Calculated properties

r²SCAN gives CuGa4Mn5 (102) [P4/mmm] a surface energy of 1.45 J m-2.